First-principles data

At the r2SCAN, of the electrons alone, at long wavelengths level, LuIn6P7S28 in I-4 shows a refractive index anisotropy (Δn) of 0.036 and a refractive index n of 2.293.
At the HSE06, of the electrons alone, at long wavelengths level, PbClF (lead chlorofluoride) in P-62m shows a refractive index anisotropy (Δn) of 0.076 and a refractive index n of 2.078. When PbClF (P4/nmm) is measured, the refractive index is 2.15 (single crystal, at 420 nm).
At the r2SCAN, of the electrons alone level, GaMoO4 in C2/m shows a refractive index anisotropy (Δn) of 0.673 and a refractive index n of 2.586.
At the HSE06, of the electrons alone, at long wavelengths level, SrTi(BO3)2 in R-3 shows a refractive index anisotropy (Δn) of 0.192 and a refractive index n of 1.857.
At the r2SCAN, of the electrons alone, at long wavelengths level, Li4Tl2BeCl12 in P1 shows a refractive index anisotropy (Δn) of 0.044 and a refractive index n of 1.863.
At the r2SCAN, of the electrons alone, at long wavelengths level, LiSrP in P-6m2 shows a refractive index anisotropy (Δn) of 0.267 and a refractive index n of 2.659.
At the r2SCAN, of the electrons alone level, GaTeF in Pnnm shows a refractive index anisotropy (Δn) of 0.595 and a refractive index n of 2.365.
According to HSE06, of the electrons alone, at long wavelengths, CaBi2TiO6 in R3 has a refractive index anisotropy (Δn) of 0.110 and a refractive index n of 2.250.
At the r2SCAN, of the electrons alone, at long wavelengths level, Li4Ga3Si3O12Cl in P-43n shows a refractive index anisotropy (Δn) of 0.000 and a refractive index n of 1.590.
At the r2SCAN, of the electrons alone level, LiAu2PS4 in I222 shows a refractive index anisotropy (Δn) of 0.527 and a refractive index n of 2.586.
According to HSE06, of the electrons alone, at long wavelengths, CaHg2B6O12 in C2 has a refractive index anisotropy (Δn) of 0.227 and a refractive index n of 1.663.
At the r2SCAN, of the electrons alone, at long wavelengths level, Cs2KSc3Hf2S10 in C2/m shows a refractive index anisotropy (Δn) of 0.500 and a refractive index n of 2.263.